Task: estimate the hybrid DFT (HSE06) result for Li3NbS2Se2 in Cmm2.
Answer: volume 29.4 Å3/atom